Compound  Symmetry  System  Method  Wavenumber of the lowest-lying optical phonon at the Brillouin zone centre (negative if imaginary) [cm^-1]
Al₃B₂P₃As₂  No. 160  (0001) biaxial strain, ε = -0.75%  MACE-MPA-0 (machine-learned potential)  63.60
YNi₂SiP  No. 107  -  DFT (PBEsol)  153.5